DFT results

rhombohedral Cl$_{6}$Na$_{2}$Zr (R$\bar{3}$), 2D sheet, 1 layer
functional: MS-PBEl
electron affinity: 4.06 eV

monoclinic Cd$_{2}$ORb$_{2}$Se$_{2}$(010) (C2/m), 6.4 Å film
functional: DFT (r2SCAN)
electron affinity: 2.71 eV

Ga2AlAsSe3 (Cm), (010) surface, 3.9 Å film
functional: r²SCAN+D3(BJ)-ATM
electron affinity: 3.33 eV

hexagonal AgBa$_{2}$LiP$_{2}$(11$\bar{2}$0) (P$\bar{6}$m2), 4.4 Å film
functional: WC
electron affinity: 1.94 eV

W2S3Te (P2/m), sheet, 3 layers
functional: r²SCAN+D3(BJ)
remark: doubtful
electron affinity: 3.49 eV

Ag2H2F5 (Immm), (100) surface, 7.1 Å film
functional: hybrid DFT (HSE06)
electron affinity: 6.70 eV

S$_{3}$SeSnTi, V$_{S}^{×}$ (site 4 of 6) in a sheet, 36-atom cell
functional: r²SCAN+rVV10
remark: doubtful
electron affinity: 5.39 eV

monoclinic HgPb$_{2}$S$_{5}$Sn$_{2}$(010) (Cm), 6.2 Å film
functional: HISS+SOC
electron affinity: 4.20 eV

tetragonal AgGaMg$_{2}$S$_{4}$(100) (I$\bar{4}$2m), 8.5 Å film
functional: hybrid DFT (HSE06)
electron affinity: 4.36 eV

monoclinic O$_{4}$Sn$_{3}$ (P2$_{1}$/c), 2D sheet, 2 layers
functional: DFT-LDA
electron affinity: 3.18 eV

Mg3ZnO4 (Imm2), (100) surface, 8.7 Å film
functional: vdW-DF-C09
electron affinity: 2.63 eV

orthorhombic BiNbO$_{4}$(110) (Cmc2$_{1}$), 3.8 Å film
functional: DFT (r2SCAN)
electron affinity: 3.74 eV

monoclinic MnSe$_{4}$Sn (P2/m), 2D sheet, 2 layers
functional: TASK
electron affinity: 5.75 eV

AgCs$_{2}$I$_{6}$La, slab cut parallel to the (10$\bar{1}$0) plane, about 7 Å thick
functional: DFT (PBEsol)
electron affinity: 2.44 eV

tetragonal BiLaO$_{2}$Te(100) (I4mm), 8.1 Å film
functional: r²SCAN+D4
electron affinity: 2.21 eV

tetragonal Cl$_{2}$Fr$_{4}$O(100) (I4/mmm), 5.8 Å film
functional: DFT (PBEsol)
electron affinity: 1.31 eV

orthorhombic Ca$_{2}$Se$_{4}$Sn(010) (Pbam), 5.8 Å film
functional: DFT (r2SCAN)
electron affinity: 4.10 eV

monoclinic F$_{4}$IrO$_{2}$Rb$_{2}$(110) (C2/m), 15.5 Å film
functional: DFT (r2SCAN)
electron affinity: 4.16 eV

Al2AsBi (I-42d), (110) surface, 10.6 Å film
functional: hybrid DFT (HSE06)
electron affinity: 4.18 eV

Ca2PtO4 (Pbam), (100) surface, 8.6 Å film
functional: vdW-DF-C09
electron affinity: 3.46 eV

K$_{2}$NaNbSe$_{4}$, slab cut parallel to the (100) plane, about 12 Å thick (on the ordered crystal's own axes), with S for the outermost Se
functional: HISS+SOC
electron affinity: 3.41 eV

MgHg3ZnTe5 (R3m), (11-20) surface, 4.5 Å film
functional: DFT (r2SCAN)
electron affinity: 3.47 eV

perovskite CaO$_{3}$Sn(100), 11.4 Å film
functional: r²SCAN+rVV10
electron affinity: 4.39 eV

orthorhombic KLiO(110) (Cmce), 12.8 Å film
functional: DFT (r2SCAN)
electron affinity: 0.80 eV

tetragonal AuC$_{2}$K(110) (P4/mmm), 12.0 Å film
functional: BEEF-vdW
electron affinity: 3.05 eV

trigonal GaInTe$_{2}$ (P$\bar{3}$m1), 2D sheet, 1 layer
functional: r²SCAN+D3(BJ)
remark: doubtful
electron affinity: 3.90 eV

monoclinic Hf$_{3}$PtS$_{8}$ (P2/m), 2D sheet, 2 layers
functional: DFT-LDA
electron affinity: 5.38 eV

tetragonal CdHg$_{2}$S$_{3}$(100) (I$\bar{4}$m2), 8.3 Å film
functional: vdW-DF2
electron affinity: 5.18 eV

tetragonal GeHgRb$_{2}$Se$_{4}$(100) (I$\bar{4}$), 15.5 Å film
functional: DFT (PBEsol)
electron affinity: 3.95 eV

MgAgCl3 (P21/m), (110) surface, 13.1 Å film
functional: DFT (r2SCAN)
electron affinity: 3.74 eV

Cd2HgO3 (Imm2), (010) surface, 5.4 Å film
functional: DFT (PBEsol)
electron affinity: 5.17 eV

Br$_{3}$Y, V$_{Y}^{×}$ in a sheet, 32-atom cell
functional: DFT (r2SCAN)
electron affinity: 6.17 eV